We ran r2SCAN on trigonal Ir2SnGe (No. 164) (2 + 2 superlattice) and found that its DOS within ~0.4 eV of EF is 0.376 states/eV per atom. When tetragonal Fe3Co2Ir2Cu (No. 123) (2 + 2 superlattice) is calculated with MS-B86bl, the DOS within ~0.4 eV of EF is 0.755 states/eV per atom, the spin polarization ratio near the Fermi energy is -1.61 % and the largest local magnetic moment (spin contribution) is 2.993 μB.